BaCrMoTe4 in P1 was studied in r²SCAN, where its average volume per atom equals 31.7 Å3/atom. Within r2SCAN+U, orthorhombic MnScThO5 in Pnma is found to have an enthalpy of formation of -3.32 eV per atom. rhombohedral MnS in R-3m was studied in r2SCAN+rVV10, where its net moment per magnetic atom from an unconstrained noncollinear calculation equals 0.00 μ_B. Within r2SCAN+rVV10, MnFeSe2I in C2/m is found to have a ferromagnetic stabilization energy relative to the lowest competing magnetic order of -241 meV per magnetic atom. Within r2SCAN+U+rVV10, TiCO3 in R-3c is found to have a maximum on-site magnetic moment of 1.42 μ_B, a magnetization of 0.00 T and a ferromagnetic stabilization energy relative to the lowest competing magnetic order of -6 meV per magnetic atom. monoclinic ZrAg3Si in C2/m was studied in r²SCAN, where its average volume per atom equals 17.5 Å3/atom. Within r²SCAN, tetragonal YTaN in P4/nmm is found to have an enthalpy of formation of -1.21 eV per atom. Within r²SCAN, tetragonal La2CoSb4 in P-4m2 is found to have an enthalpy of formation of -0.85 eV per atom. Within r²SCAN, rhombohedral NbO2F in R3 is found to have a crystallographic density D_x of 3.25 g/cm^3, a signed distance to the hull of all other phases (positive above) of 150 meV atom⁻¹ and a crystal binding energy relative to isolated atoms of 6.20 eV per atom. As measured, NbO2F (Pm-3m) has a density of 4 g/cm³. Within r²SCAN, HfNbSi2 in P21/m is found to have an enthalpy of formation of -0.72 eV per atom. Bi2Mg10Te7 in P21 (light: 520, lifetime: 1, gap: HSE06, bands: semilocal) was studied in AMSET (on r2SCAN's bands), where its electron drift mobility in the PV cell equals 25.6 cm²/(V s) and its hole mobility in the cell equals 4.1 cm²/(V s). trigonal Cu6AsP2 in P-3m1 was studied in r2SCAN+rVV10, where its enthalpy of formation equals -0.07 eV per atom. Within r2SCAN+rVV10, Ti2Au5As2 in I4/mmm is found to have an enthalpy of formation of -0.26 eV per atom. Within r²SCAN, orthorhombic SrTiNb2N5 in Cmcm is found to have a crystallographic density D_x of 5.50 g/cm^3, a signed distance to the hull of all other phases (positive above) of -12 meV atom⁻¹, a crystal binding energy relative to isolated atoms of 6.18 eV per atom and a density of states at the Fermi energy of 0.19 per eV per atom. Within HSE, cubic MgMo2O4 in Fd-3m is found to have a calculated direct band gap of 2.62 eV, a crystallographic density D_x of 5.71 g/cm^3 and a signed distance to the hull of all other phases (positive above) of 121 meV atom⁻¹. Within r²SCAN, triclinic CaAg4O3 in P-1 is found to have an average volume per atom of 16.6 Å3/atom.